Simulation summary

[PET-OMat-S (machine-learned potential)] Cs2HfBrI5 (space group I4mm), S substituting for Br, 1 in 4: energy of substitution = 1.60 eV
[PET-OMat-S (machine-learned potential)] TiTaC2 (space group P4mm, No. 99), W(Ta) center (site 1 of 3), sublattice concentration 1/12: energy of substitution = 1.53 eV
[DFT-r2SCAN] Ag3SbS2Se2 (space group C2, No. 5), As(S) center, sublattice concentration 1/8: energy of substitution = 1.19 eV
[DFT-r2SCAN] La2RhCo3As4 (space group C222, No. 21), Bi(As) center (site 1 of 3), sublattice concentration 1/12: energy of substitution = 2.16 eV